Calculated properties

α-cristobalite SiO2(101) with 4.9 single silanols per nm², ordered monolayer of the silanetriol C11H26O3Si (O-H* + R-Si(OH)3 → O-Si(OH)2R* + H2O, R = undecyl), 4.9 molecules per nm², 2 per cell | r2SCAN+rVV10 on rev-vdW-DF2 geometries (remark: this kind of calculation missed its lab check; such changes were mostly too negative; the silanes aren't cross-linked) | coating-induced vacuum level shift without band bending: -0.07 eV
clean Ru(0001) single-crystal surface, ordered monolayer of the phosphonic acid C6H7O3P (R-PO(OH)2 → RPO3H* + ½ H2, R = phenyl), 2-molecule cell, 3.97 molecules/nm² | optB88-vdW on rev-vdW-DF2 geometries (remark: this kind of calculation missed its lab check; such changes were mostly too negative; noisy by about 0.05 eV) | work function change upon coating: -2.62 eV
clean Mo(110) single-crystal surface, ordered monolayer of the alkyne C20H38 (R-C≡CH → RCC* + ½ H2, R = octadecyl), 2-molecule cell, 4.09 molecules/nm² | rev-vdW-DF2 (remark: this kind of calculation missed its lab check; such changes were mostly too negative) | work function change upon coating: -0.89 eV
clean (1̄11) surface of monoclinic HfO₂, ordered monolayer of the amine C4H11N (R-NH2 → RNH2*, R = butyl), 1-molecule cell, 2.29 molecules/nm² | r2SCAN+rVV10 on rev-vdW-DF2 geometries (remark: this kind of calculation missed its lab check; such changes were mostly too negative) | coating-induced vacuum level shift without band bending: -1.44 eV
bare (111)-oriented Cu₂O surface, ordered monolayer of the phosphonic acid C11H25O3P (R-PO(OH)2 → RPO3H* + H*, R = undecyl, H* on a surface anion), 3-molecule cell, 4.84 molecules/nm² | rev-vdW-DF2 (remark: this kind of calculation missed its lab check; such changes were mostly too negative; a non-stoichiometric surface may be more stable; not every molecule is bonded to the surface; protons moved, so the layer isn't quite the equation's product; includes a rearrangement of the surface) | coating-induced vacuum level shift without band bending: -1.05 eV
bare monoclinic ZrO2(-111), ordered monolayer of the phosphonic acid C6H7O3P (R-PO(OH)2 → RPO3H* + H*, R = phenyl, H* on a surface anion), 4.51 molecules per nm², 2 per cell | BEEF-vdW on rev-vdW-DF2 geometries (remark: this kind of calculation missed its lab check; such changes were mostly too negative) | coating-induced vacuum level shift without band bending: -1.16 eV
clean W(110) single-crystal surface, ordered monolayer of the carboxylic acid C12H24O2 (R-COOH → RCOO* + ½ H2, R = undecyl), 1-molecule cell, 3.54 molecules/nm² | rev-vdW-DF2 (remark: this kind of calculation missed its lab check; such changes were mostly too negative; a carboxylate has bent over, and binds through its carbon too) | work function change upon coating: -1.06 eV
clean Cu(100) single-crystal surface, ordered monolayer of the phosphonic acid C18H39O3P (R-PO(OH)2 → RPO3* + H2, R = octadecyl), 1-molecule cell, 3.94 molecules/nm² | BEEF-vdW on rev-vdW-DF2 geometries (remark: this kind of calculation missed its lab check; such changes were mostly too negative) | work function change upon coating: 0.17 eV
bare anatase TiO₂(101) slab, ordered monolayer of the phosphonic acid C8H19O3P (R-PO(OH)2 → RPO3H* + H*, R = octyl, H* on a surface anion), 1-molecule cell, 2.58 molecules/nm² | BEEF-vdW on rev-vdW-DF2 geometries (remark: this kind of calculation missed its lab check; such changes were mostly too negative) | coating-induced vacuum level shift without band bending: -1.29 eV
bare (100)-oriented TiN surface, ordered monolayer of the thiol C6H6S (R-SH → RS* + ½ H2, R = phenyl), 2-molecule cell, 4.48 molecules/nm² | optB88-vdW on rev-vdW-DF2 geometries (remark: this kind of calculation missed its lab check; such changes were mostly too negative; noisy by about 0.05 eV) | work function change upon coating: 0.62 eV
clean (001) surface of monoclinic WO₃, ordered monolayer of the carboxylic acid C13H10O2 (R-COOH → RCOO* + H*, R = biphenyl-4-yl, H* on a surface anion), 1-molecule cell, 1.84 molecules/nm² | optB88-vdW on rev-vdW-DF2 geometries (remark: this kind of calculation missed its lab check; such changes were mostly too negative; protons moved, so the layer isn't quite the equation's product) | coating-induced vacuum level shift without band bending: -1.57 eV
bare α-Al2O3(0001), ordered monolayer of the thiol C6HF5S (R-SH → RS* + H*, R = pentafluorophenyl, H* on a surface anion), 3.41 molecules per nm², 2 per cell | optB88-vdW on rev-vdW-DF2 geometries (remark: this kind of calculation missed its lab check; such changes were mostly too negative) | coating-induced vacuum level shift without band bending: 1.60 eV
clean Co(0001) single-crystal surface, ordered monolayer of the amine C18H39N (R-NH2 → RNH2*, R = octadecyl), 1-molecule cell, 4.76 molecules/nm² | optB88-vdW on rev-vdW-DF2 geometries (remark: this kind of calculation missed its lab check; such changes were mostly too negative; noisy by about 0.05 eV) | work function change upon coating: -2.95 eV
bare wurtzite ZnO(10-10), ordered monolayer of the phosphonic acid C7H9O3P (R-PO(OH)2 → RPO3H* + H*, R = benzyl, H* on a surface anion), 2-molecule cell, 3.98 molecules/nm² | r2SCAN+rVV10 on rev-vdW-DF2 geometries (remark: this kind of calculation missed its lab check; such changes were mostly too negative; protons moved, so the layer isn't quite the equation's product) | coating-induced vacuum level shift without band bending: 0.08 eV
clean Ag(111) single-crystal surface, ordered monolayer of the phosphonic acid C10H6F17O3P (R-PO(OH)2 → RPO3H* + ½ H2, R = 1H,1H,2H,2H-perfluorodecyl), 1-molecule cell, 3.47 molecules/nm² | r2SCAN+rVV10 on rev-vdW-DF2 geometries (remark: this kind of calculation missed its lab check; such changes were mostly too negative) | work function change upon coating: 1.25 eV
clean Au(111) single-crystal surface, ordered monolayer of the thiol C10H5F17S (R-SH → RS* + ½ H2, R = 1H,1H,2H,2H-perfluorodecyl), 1-molecule cell, 3.43 molecules/nm² | rev-vdW-DF2 (remark: this kind of calculation missed its lab check; without the metal adatoms that real thiolates bind; such changes were mostly too negative; without the herringbone reconstruction) | work function change upon coating: -0.13 eV